First-principles data

cubic copper chromium aluminum selenide CuCr4AlSe8 in F-43m, I_Se center (next to 3 Cr and 1 Cu), 6.25% I by AM05 (remark: doubtful: the moment doesn't fit the electron count, so bands are partly filled on this k-mesh) => theoretical energy separation between the highest filled and lowest empty states 0.000 eV
cubic tantalum aluminum carbide Ta3Al2C in P4132 by hybrid DFT (HSE06) => theoretical energy separation between the highest filled and lowest empty states 0.000 eV
HCuOF in P21/c, neutral F vacancy, 32-atom cell by r²SCAN+D4 => theoretical energy separation between the highest filled and lowest empty states 0.128 eV
trigonal Hg3Cd3SeTe5 in P3m1, Zn_Hg center (next to 1 Se and 3 Te), 16.7% Zn by SG4 => theoretical energy separation between the highest filled and lowest empty states 0.000 eV
monoclinic calcium scandium gold selenide CaScAuSe3 in P21/m, In_Ca center, 1 in 4 by r²SCAN+SOC => theoretical energy separation between the highest filled and lowest empty states 0.000 eV
rhombohedral indium gallium aluminum phosphide In4Ga2AlP7 in R3m, V_P⁰ center (site 3 of 7), 42-atom cell by hybrid DFT (HSE06) => theoretical energy separation between the highest filled and lowest empty states 0.000 eV, maximum local spin moment 0.102 Bohr magnetons
galena (PbS) in Fm-3m, Sb_S center, 12.5% Sb by hybrid DFT (HSE06) => theoretical energy separation between the highest filled and lowest empty states 0.000 eV
orthorhombic barium copper fluoride Ba2CuF6 in Cmce, V_F⁰ center (5-fold site), 36-atom cell by r²SCAN0 (remark: doubtful: the k-mesh, or the interpolation on it, may be too coarse) => theoretical energy separation between the highest filled and lowest empty states 0.776 eV
zinc-blende HgSe, Ti_Hg center, 1 in 16 by hybrid DFT (HSE06) (remark: doubtful: the moment doesn't fit the electron count, so bands are partly filled on this k-mesh) => theoretical energy separation between the highest filled and lowest empty states 0.000 eV, net spin magnetisation per cell 1.75 Bohr magnetons, maximum local spin moment 1.337 Bohr magnetons
NaCl-type CdSe, Ru_Cd center, 6.25% Ru by hybrid DFT (HSE06) => theoretical energy separation between the highest filled and lowest empty states 0.000 eV
tetragonal Nb2LaRb2O7Cl in P4/mmm, N_O center (6-fold site), 14.3% N by B3LYP (remark: doubtful: the cell's symmetry or starting geometry may have kept it from a lower structure) => theoretical energy separation between the highest filled and lowest empty states 0.000 eV
orthorhombic ordered Si0.5Ge0.5 in Pmm2, Mg_Si center (site 3 of 5), 1 in 16 by hybrid DFT (HSE06) => theoretical energy separation between the highest filled and lowest empty states 0.000 eV
orthorhombic lithium iron bromide Li2FeBr4 in Cmmm, In_Fe center, 1 in 4 by hybrid DFT (HSE06) => theoretical energy separation between the highest filled and lowest empty states 0.754 eV, net spin magnetisation per cell 11 Bohr magnetons, maximum local spin moment 3.643 Bohr magnetons
tetragonal lithium titanium fluoride Li2TiF6 in P42/mnm, O_F center (site 1 of 2), 4.17% O by SCAN+rVV10 => theoretical energy separation between the highest filled and lowest empty states 1.956 eV
monoclinic CoCaS2O8 in C2/m by optB88-vdW => theoretical energy separation between the highest filled and lowest empty states 0.352 eV
monoclinic tantalum arsenide TaAs2 in C2/m, Bi_As center (8-fold site), 1 in 32 by DFT (PBEsol) => theoretical energy separation between the highest filled and lowest empty states 0.000 eV